First-principles data

amorphous oxide with a metal composition of In:Ga:Zn = 2:1:1, O atom (bonded to 3 In and 1 Ga; 3.99 Å from the defect) at interstitial H (charge -1; as a hydroxyl; nearest metals Zn at 2.5 Å, Zn at 2.6 Å, Ga at 2.7 Å, In at 2.8 Å and Ga at 3.0 Å) by r²SCAN (remark: not checked against measurements; a learned potential made the glass; the structure isn't a minimum in HSE06; metals trap two of the electrons, and in HSE06 such forms are almost never as stable as charge +1; includes a lasting rearrangement of the glass; without the cell's charged background, about 0.2 eV higher per unit of positive charge; with the core hole its sign may differ) -> initial-state O 1s binding energy relative to the average for oxygen in the defect-free film -0.25 eV, initial-state O 1s core-level binding energy shift relative to the same atom in the defect-free structure 0.18 eV
gas-phase dissociative electron attachment e⁻ + Ru(CO)3(NMe3) → Ru(CO)3⁻ + NMe3 by B2GP-PLYP-D3(BJ)//ωB97X-D3(BJ) (remark: not checked against measurements) -> thermodynamic threshold (T = 0 K) -0.18 eV
MoO₂(CH₃)I(ads) on Mo(321) by rev-vdW-DF2 (remark: some starts fell apart, so it may be short-lived) -> largest C-H bond length inside the adsorbate 1.14 Å, Mo–I bond distance in the adsorbate 3.11 Å, largest Mo-O bond length inside the adsorbate 2.12 Å
gas-phase dissociative electron attachment e⁻ + TeH(NHMe) → Te(NHMe)⁻ + H by ωB97M-V//ωB97X-D3(BJ) (remark: not checked against measurements) -> thermodynamic threshold (T = 0 K) 0.99 eV
volume diffusion of Pt in fcc Cu by r²SCAN (remark: this method missed its lab check) -> substitutional Pt energy relative to the most stable Pt site there 0.00 eV, energy of the Pt_Cu–V_Cu pair relative to the most stable Pt state there 1.12 eV
a-In-Ga-Zn-O (In:Ga:Zn = 5:1:3) containing an O_i defect, at a site where it rests at charge 0 as a peroxide ion, with O bonded to Zn at 2.02 Å, Zn at 2.10 Å, In at 2.23 Å, and O bonded to Zn at 2.00 Å, In at 2.31 Å by DD-PBE0 (remark: a learned potential made the glass; not checked against measurements, and a related check on crystals missed; one site in one model) -> trap depth Ec − Et (0/2-) 1.17 eV, trap level Et − Ev (0/2-) 1.67 eV
amorphous In-Ga-Zn oxide (In:Ga:Zn = 4:2:3), O atom (bonded to 2 In, 1 Ga and 1 Zn; 3.81 Å from the defect) at interstitial H (charge +1; as a hydroxyl; nearest metals Ga at 2.5 Å, In at 2.5 Å, In at 2.6 Å, Ga at 2.7 Å and In at 2.8 Å) by r²SCAN (remark: such values missed their lab check; a learned potential made the glass) -> ¹⁷O QCC (C_Q) 2.59 MHz, ηQ 0.76
a-HfO₂ surface, OH coverage 6.7 nm⁻², reaction O-H* + AlMe2(OiPr) → O-AlMe(OiPr)* + CH4 (first ligand exchange), 1.19 nm² cell by transition-state theory on r2SCAN+rVV10 (remark: this method missed its lab check on barriers; one patch of a glass that a learned potential made) -> log₁₀ of the first-order rate constant for reaction from the adsorbed state, in s⁻¹, at 100 °C 3.0, log₁₀ of the first-order rate constant for reaction from the adsorbed state, in s⁻¹, at 200 °C 4.9, log₁₀ of the first-order rate constant for reaction from the adsorbed state, in s⁻¹, at 300 °C 6.1, log₁₀ of the first-order rate constant for reaction from the adsorbed state, in s⁻¹, at 400 °C 6.9
amorphous Al₂O₃ with 7.2×10¹⁴ OH/cm², reaction [CHO2]* + MoCl5 → Cl* + [CHO2]MoCl4* at a full inhibitor layer of HCOOH (bound by HCOOH + OH* → CHO2* + H2O; 4.5 per nm²), 1.11 nm² cell by r2SCAN+rVV10 (remark: not checked against measurements; an unconfirmed saddle; one patch of a glass that a learned potential made; the slab has a lower form) -> apparent activation energy relative to the separated reactants -0.11 eV, surface reaction barrier starting from the adsorbed state 1.25 eV
AlN with 33.3% cation-site In doping in the layered-hexagonal (h-BN-type) phase, layers held planar, stress-free, one quasi-random Al32In16N48 cell by r2SCAN+rVV10 (remark: not checked against measurements) -> a-axis length 3.426 Å, lattice parameter c 4.491 Å
otherwise bare InP(110) slab with adsorbed ethanethiol, coverage 0.68 per nm², intact by r2SCAN+rVV10 -> shortest bond from adsorbate S to surface In 2.73 Å, largest change in sulfur-hydrogen bond length on adsorption 0.011 Å
4H-SiC(0001), with one OH on each top Si atom, after replacing 6.1 OH per nm² by Cl, 0.98 nm² cell by r2SCAN+rVV10 (remark: on the hexagonally stacked one of this polytype's two terraces; the starting surface has a lower form; this method missed its lab check on level shifts) -> highest occupied energy level in the top half of the slab with respect to vacuum -6.54 eV, conduction band minimum of the slab's upper half relative to vacuum -3.77 eV
amorphous InGaZnO₄ (a-InGaZnO₄), O atom (bonded to 1 In, 1 Ga and 1 Zn; 2.82 Å from the defect) at an O vacancy (charge +2; the missing O was bonded to 2 In and 1 Ga; nearest metals In at 2.3 Å, In at 2.5 Å, Ga at 3.0 Å, In at 3.2 Å and Ga at 3.4 Å) by LAK on r2SCAN geometries (remark: such values missed their lab check; a learned potential made the glass) -> ¹⁷O QCC (C_Q) 5.00 MHz
hafnium zirconate (HfZrO₄) in #2, Hf-site Ge, an ordered alloy by DD-RSH-CAM (remark: the carriers may be the host's own; a charge may not be stable) -> trap level Et − Ev (2+/0) 1.68 eV, trap depth Ec − Et (2+/0) 4.84 eV
clean TiN (100) facet, MoO2Cl2 adsorbed on a full inhibitor layer of ethanethiol (bound by EtSH → C2H5S* + ½ H2; 5.0 per nm²), less one molecule per cell,, 1.78 nm² cell by transition-state theory on rev-vdW-DF2//r2SCAN+rVV10 (remark: not checked against measurements; its electronic state is in doubt; the inhibitors move aside, over an unknown barrier; with estimated vibrations) -> Arrhenius desorption activation energy of the intact molecule at 400 °C 2.37 eV, 250 °C rate constant for desorption as the intact molecule, as log10(k/s⁻¹) -3.8, 400 °C rate constant for desorption as the intact molecule, as log10(k/s⁻¹) 1.3, 550 °C rate constant for desorption as the intact molecule, as log10(k/s⁻¹) 4.6
Sb_S in free-standing monolayer 2H-WS₂ by r2SCAN+rVV10 (remark: not checked against measurements) -> neutral-defect formation energy with μ_Sb from solid Sb and μ_S from α-S 2.89 eV
Ti substituting for Si at the (101) twin boundary in C54 TiSi2, one antisite atom per 0.80 nm², with a the shortest axis and c the longest by RPBE (remark: not checked against measurements) -> Rice-Wang change in reversible work of separation per antisite atom (negative if embrittling), with no redistribution of the antisite atom after cleavage -0.72 eV
amorphous In-Zn mixed oxide with a molar In-to-Zn ratio of 1:1, Zn atom (bonded to 4 O; 2.81 Å from the defect) at interstitial H (charge -1; as a hydroxyl; nearest metals Zn at 2.7 Å, In at 2.7 Å, In at 2.8 Å, Zn at 2.8 Å and In at 3.0 Å) by LAK on r2SCAN geometries (remark: such values missed their lab check; a learned potential made the glass; it may ionize in a larger cell; metals trap two of the electrons, and in HSE06 such forms are almost never as stable as charge +1; includes a lasting rearrangement of the glass) -> ⁶⁷Zn NQCC (C_Q) 27.8 MHz
gas-phase reaction GaEt → GaH + C2H4 by ωB97M(2)//PBE0-D3(BJ) (remark: not checked against measurements) -> ΔH_298K for the reaction 116.5 kJ mol⁻¹
gas-phase electron-impact dissociative ionization CHF₂OCH₃ + e⁻ → H⁺ + CHF₂OCH₂ + 2e⁻, parent molecule: difluoromethyl methyl ether by ωB97M-V//ωB97X-D3(BJ) -> thermodynamic threshold (T = 0 K) 17.68 eV
Ge(001)-(2×1):Cl, reaction GeH4(g) + Cl* → H* + GeH3Cl(g) (exchange with a surface group; the two bonds swap partners) at a surface Sn atom next to Ge, 2.56 nm² cell by HSE06-D3(BJ)//r2SCAN+rVV10 (remark: not checked against measurements) -> barrier height referenced to the adsorbed state 1.31 eV, TS energy vs. separated reactants 1.08 eV, Eb,rev referenced to the adsorbed products 1.16 eV, overall activation energy, largest rise from any state to a later one, with desorption included 1.31 eV
ZrO₂:Ni (Pca2₁, 9.38% cation-site substitution, 4.69% of O sites vacant for charge balance), stress-free, one quasi-random Zr29Ni3O61 cell, uniform polarization reversal with oxygen crossing the cation planes, through Pbcm by r²SCAN (remark: not checked against measurements) -> activation barrier for ferroelectric switching 150.4 meV per formula unit, ΔE(reversed − initial), same dopant site occupancy 38.3 meV per formula unit, spontaneous polarization Ps (half the switched charge along c) 73.3 μC/cm²
gas-phase dissociative ionization e⁻ + SiMe(vinyl) → Si(vinyl) + CH3⁺ + 2 e⁻ by B2GP-PLYP-D3(BJ)//ωB97X-D3(BJ) (remark: not checked against measurements) -> thermodynamic threshold (T = 0 K) 12.88 eV
gas-phase dissociative electron attachment e⁻ + ZnEt(SMe) → ZnEt + SMe⁻ by ωB97M-V//ωB97X-D3(BJ) (remark: not checked against measurements) -> thermodynamic threshold (T = 0 K) 1.53 eV
octafluorocyclobutane adsorbed on Si(110), with one H on each top Si atom, coverage 0.80 per nm², intact by r2SCAN+rVV10 (remark: not checked against measurements) -> binding energy to the surface (negative if bound) -0.28 eV
an O vacancy near the interface of amorphous Al2O3 on amorphous In3GaZn2O8, 0.4 Å into the amorphous Al2O3 from interface 2 by HISS (remark: one site in one model; shallow levels aren't counted; a nearby site is lower; a lower state of another sort isn't counted; includes a wider rearrangement of the stack; a lower structure may be missing) -> charge state stable throughout the band gap of amorphous In₃GaZn₂O₈ 2 e
wet chemical oxidation of the Si-Ge bond in SiGe (cluster model Si(OH)₃-GeH₃) by aqueous H₂O₂, 3 further explicit waters, etchant at 1 mol/L, multistep oxidation by ωB97M-V/SMD//B3LYP-D4 (remark: this method missed its lab check) -> complexation free energy at 25 °C (reactant complex minus separated reactants) 20.5 kJ mol⁻¹, G(adduct intermediate) − G(separated reactants) at 25 °C 74.4 kJ mol⁻¹, Gibbs energy of the second transition state relative to the separated reactants (Ge-O forms, Si-Ge breaks, O-O breaks and 2 H transfers, 25 °C) 95.9 kJ/mol, G_rel of the product complex (25 °C, reference: infinitely separated reactants) -456.4 kJ mol⁻¹
bare W(110), bis(ethylbenzene)molybdenum adsorbed on a full inhibitor layer of ethanol (bound by EtOH → C2H5O* + ½ H2; 6.7 per nm²), 1.48 nm² cell by rev-vdW-DF2//r2SCAN+rVV10 (remark: not checked against measurements) -> energy of molecular adsorption, with negative values meaning bound -0.63 eV
gas-phase dissociation Hf(NEt2)3 → Hf(NEt2)2 + NEt2 by ωB97M-V//ωB97X-D3(BJ) (remark: not checked against measurements) -> dissociation energy at 0 K 3.83 eV
gaseous Zr(OEt)2, name: diethoxozirconium by PBE0-D3(BJ)//ωB97X-D3(BJ) (remark: not checked against measurements; a ground state's spin is unsure) -> vertical ionization potential 5.76 eV, adiabatic ionization energy 5.56 eV, EA (vertical) 0.28 eV, adiabatic electron affinity 0.55 eV
amorphous oxide with a metal composition of In:Ga:Zn = 3:1:2, O atom (bonded to 2 In and 1 Zn; 3.23 Å from the defect) at interstitial H (charge +1; as a hydroxyl; nearest metals Zn at 2.3 Å, Zn at 2.3 Å, Zn at 2.5 Å, In at 2.6 Å and In at 2.7 Å) by LAK on r2SCAN geometries (remark: such values missed their lab check; a learned potential made the glass) -> ¹⁷O QCC (C_Q) 4.32 MHz
amorphous SiO2 of low density, reaction Si-O + H2O → Si-OH + H-O of one molecule with one Si-O bond, at one 1.63 Å bond picked for a low transition state, with the attacked Si bonded to 4 O, and the leaving O to 2 Si at an angle of 125° to the bond, before the molecule comes by r2SCAN+rVV10 (remark: the glass is a bond-switching model) -> attacked-Si Bader charge 3.26 e, QTAIM charge of the leaving O atom -1.63 e